Task: estimate the Boltzmann equation in the hybrid HSE06, with Ta's mass set to 24.3 result for corundum-type Mg4Ta2O9 (P-3c1) (temperature: 300, grain: 20, mass of: Ta, mass: 24.3).
Answer: mean lattice thermal conductivity in grains of 20 nm at 300 K by the Boltzmann equation in HSE06, with one element's mass changed 4.49 W/(m K)